amorphous InGaZnO4, O atom (bonded to 2 In and 1 Ga; to 2 In and 2 Ga without the defect; 3.30 Å from the defect) at an O vacancy holding one H (charge -1; as H on metal; the missing O was bonded to 1 Ga and 3 Zn; nearest metals Zn at 1.8 Å, Zn at 1.9 Å, Zn at 2.0 Å, Ga at 3.0 Å and In at 3.3 Å) by DFT-r2SCAN (remark: such values missed their lab check; a learned potential made the glass; it may ionize in a larger cell; metals trap two of the electrons, and in HSE06 such forms are almost never as stable as charge +1) => ¹⁷O quadrupole coupling C_Q (eQV_zz/h) 4.38 MHz, quadrupolar asymmetry 0.78